According to r2SCAN ΔSCF on r2SCAN+rVV10 geometries, a C atom (bonded to 2 H, C and Zn; one of 2 alike) of intact adsorbed ZnEt2 on clean Si0.5Ge0.5(100)-p(2×2) with buckled dimers (at a coverage of 0.82/nm²) (remark: not checked against measurements; one random arrangement of the alloy; at best metastable, as a reacted form is lower) has a C 1s CLS relative to C bonded to 2 H, C and Zn in gas-phase DEZ of -1.62 eV, a C 1s core-level binding energy shift, initial-state term, relative to C bonded to 2 H, C and Zn in diethylzinc vapor of 0.22 eV and a final-state (screening) part of the C 1s shift (relative to C bonded to 2 H, C and Zn in gaseous ZnEt2) of -1.84 eV. At the TASK on r2SCAN geometries level, O-doped Ge (Fd-3m, 6.8×10²⁰ cm⁻³, 1.56 at.% substitutional O) (periodic array of neutral dopants, at the undoped r2SCAN lattice, site symmetry mm2, no spin-orbit coupling, conduction band edge taken at L) (remark: not checked against measurements; another form is close in energy, and other methods may prefer it; its carriers are neither clearly free nor bound) shows a Γ-valley energy relative to the conduction band minimum in the undoped host of -0.077 eV, a shift of the Γ-point conduction band valley relative to EC after doping of -0.013 eV, a position of the conduction band's Δ minimum (k = 0.81 ΓX) with respect to Ec before doping of 0.439 eV and a doped-minus-undoped energy of the conduction valley at fraction 0.81 along Γ–X, each referenced to its own band edge of 0.007 eV. At the r2SCAN level, an O atom (bonded to 3 In and 1 Ga at 1.89 to 2.28 Å) in amorphous indium-gallium oxide (3:1 In:Ga) (melt-quench model no. 6, without defects) (remark: such values missed their lab check; a learned potential made the glass) shows a ¹⁷O QCC (C_Q) of 1.59 MHz and an EFG asymmetry parameter η of 0.29. At the harmonic transition-state theory on optB88-vdW//rev-vdW-DF2 level, the reaction Al(N(CH3)2)3* → Al(N(CH3)2)2* + N(CH3)2* on Al-terminated θ-CuAl2(001) precovered with 1.1 iPr-amd per nm² (1.83 nm² cell, iPr-amd: N,N'-diisopropylacetamidinate) (remark: the same calculation in rev-vdW-DF2 missed its lab check on clean surfaces' barriers; the surface itself rearranges; may be too fast, as any rise to the separated fragments isn't counted) shows a log10 of the forward rate coefficient in s⁻¹ at 200 °C of 2.7, a log10 of the forward rate coefficient in s⁻¹ at 300 °C of 4.6 and a log10 of the forward rate coefficient in s⁻¹ at 400 °C of 6.0. According to HISS, Hf on In's site next to interstitial F in InGaZnO4 (space group P2/m) (with its cations ordered, on the In site with 6 O neighbours at a mean 2.19 Å, net spin 1 μB at charge +1 and 0 μB at charge 0, in a metastable form at charge 0) (remark: from an extrapolated curve; such barriers missed their lab check, and real ones can be far lower) has a classical h⁺ capture barrier (CCD curve crossing, q_initial = 0) of 0.01 eV. According to PBEsol ΔSCF on r2SCAN+rVV10 geometries, a Cl atom (in Cl2Zr; bonded to Zr) of reacted ZrCl4 (split into Cl2Zr (on N and Si) and 2 × Cl (on Si)) on bare β-Si3N4(10-10) (coverage 0.76 per nm²) (remark: not checked against measurements; other products may be lower) has an EB(Cl 2p3/2) − EB(Cl 2p3/2, Cl bonded to Zr in ZrCl4 gas) of -1.02 eV. At the HSE06 ΔSCF level, a Si atom (bonded to 1 H at 1.51 Å, 1 O at 1.67 Å and 2 Si at 2.35 to 2.37 Å; bonded to the added H; 0.5 Å into the Si from the interface) at an O vacancy with added 2 H (charge 0; 0.2 Å into the Si from the interface) in a stack of Al2O3 on (001) silicon (remark: atoms' shifts narrowly missed their lab check; one small model of the interface; includes a wider rearrangement of the stack; the frozen core made Si's shifts 12% too large in test molecules) shows a Si 2p core-level shift (CLS) referenced to the same atom in the defect-free cell of -1.21 eV. At the HSE06 level, a defect pair of beryllium at the silicon position and titanium at the silicon position in 4H-carborundum (4H polytype, q = 0, S = 1, h and k sites of the Si sublattice, near-Cs symmetry) shows an integrated spin density summed over all Be sites of 0.12 electrons, an integrated spin density summed over all C sites of 1.72 electrons, an integrated spin density summed over all Si sites of 0.07 electrons and an integrated spin density summed over all Ti sites of 0.10 electrons. At the rev-vdW-DF2//r2SCAN+rVV10 level, a neutral C atom on As's site in clean GaAs(001)-c(4×4)β, strained by +3.0% in its plane (1.35 nm² cell) (remark: r2SCAN+rVV10 missed its lab check; may include the trapping of the dopant's carrier) shows a segregation energy to the first (surface) atomic layer, referenced to the eighth layer (negative if favorable) of 0.16 eV, a segregation energy from the eighth atomic layer to the second atomic layer (a fourfold site next to two anions) (negative if favourable) of -0.04 eV, a segregation energy from the eighth atomic layer to the second atomic layer (a threefold site next to one anion) (negative if favourable) of 0.08 eV, an E_seg, L8 → L4 (negative if favorable) of -0.44 eV and a ΔE_seg from layer 8 to layer 6 (negative values favour segregation) of -0.01 eV. At the r2SCAN+rVV10 level, a free-standing rock-salt (Fm-3m) AlN(100) slab with 8 cation layers (2×2 supercell, 2 H2O adsorbed on each surface per 32 Å² cell) (remark: not checked against measurements; it may have no barrier to the lower form; only metastable) shows an interlayer separation Δz between cation planes 1 and 2 (plane 1 at the surface, two-face average) of 2.395 Å, an interlayer separation Δz between cation planes 2 and 3 (plane 1 at the surface, two-face average) of 2.020 Å, an interlayer separation Δz between cation planes 3 and 4 (plane 1 at the surface, two-face average) of 2.013 Å and an interlayer separation Δz between cation planes 4 and 5 (plane 1 at the surface, two-face average) of 2.015 Å. At the r2SCAN level, tantalum at the scandium position in cubic scandium(III) oxide (24d site, 6-fold O coordination, mean distance 2.12 Å) (remark: the spin is unsure) shows a number of unpaired electrons in the +2 charge state of 0.0, a number of unpaired electrons in the +1 charge state of 1, a number of unpaired electrons in the 0 charge state of 0.0, a number of unpaired electrons in the -1 charge state of 1, a number of unpaired electrons in the -3 charge state of 1 and a local magnetic moment on the Ta atom in charge state +1, within its PAW sphere of 0.54 μ_B. At the optB86b-vdW level, PtSSe (S-Pt-Se from the top) on PtS2 in the AbC BcA stacking (registry given bottom first, anions in caps, strained to a shared lattice constant a) (remark: not checked against measurements; sensitive to the choice of valence shells) shows a total energy relative to the AbC AbC-stacked bilayer of 29.13 meV per unit cell and an interlayer distance between facing atomic planes of 3.050 Å. According to RPBE + harmonic transition-state theory on rescaled r2SCAN geometries and vibrations, Cl migration by the interstitial mechanism in Mo2C (space group Pbcn) (in the fastest direction, along [001], under 1 bar each of HCl and H2, as if the solution stayed dilute and no compound formed) (remark: not checked against measurements; the lowest interstitial has a host atom off its site, which may take a high barrier to reach; in the undisturbed crystal it would dissolve less, bind to vacancies more strongly and perhaps move faster; the small cell strains the saddle, raising its energy; one saddle of the network is mostly a move of host atoms, with an assumed prefactor; reaching this path from the most stable site may cost more) has a log10 permeability in atoms/(m·s) at 100 °C of -76.6, a log10 permeability in atoms/(m·s) at 400 °C of -35.1 and a log10 permeability in atoms/(m·s) at 800 °C of -15.8. At the r2SCAN level, an O atom (bonded to 2 Ga and 1 Zn; 2.79 Å from the defect) at an O vacancy with one H 4.0 Å away (charge -1; as H on metal; the missing O was bonded to 2 Ga and 2 Zn; the metals nearest to the vacant site are Ga at 1.3 Å, Zn at 1.8 Å, Zn at 2.1 Å, Zn at 3.2 Å and Zn at 3.4 Å) in amorphous Ga-Zn oxide (Ga:Zn = 1:1) (remark: not checked against measurements; a learned potential made the glass; metals trap two of the electrons; without the cell's charged background, about 0.2 eV higher per unit of positive charge; with the core hole its sign may differ) shows an initial-state ΔBE(O 1s) vs. the O mean in the defect-free film of -0.29 eV and an O 1s binding energy shift without final-state effects, relative to the same atom in the absence of the defect of -0.08 eV. At the HSE06 on r2SCAN geometries level, a Zn atom (bonded to 5 O at 2.03 to 2.12 Å) in amorphous InGaZnO_x (In/Ga/Zn molar ratio 2/3/1) (melt-quench model no. 3, without defects) (remark: such values missed their lab check; a learned potential made the glass) shows a ⁶⁷Zn quadrupolar coupling constant C_Q of 18.9 MHz. According to HSE06 on r2SCAN geometries, a Ga atom (bonded to 6 O at 1.88 to 2.04 Å) in amorphous InGaZnO_x (In/Ga/Zn molar ratio 1/4/1) (melt-quench model no. 3, without defects) (remark: such values missed their lab check; a learned potential made the glass; the sign means little, as η is near 1) has a ⁷¹Ga quadrupole coupling constant (C_Q) of 11.2 MHz.